Simulation summary

- surface reaction HCOOH* → COOH* + H* over Ru(0001) at a chd coverage of 1.9 per nm², 1.59 nm² cell, chd: 1,3-cyclohexadiene: harmonic transition-state theory on r²SCAN+rVV10//rev-vdW-DF2 (remark: the same calculation in rev-vdW-DF2 missed its lab check on clean surfaces' barriers; any barrier to entering the layer is left out) log10 of the reaction probability per collision from the gas (300 °C, if the layer doesn't block it) 0.0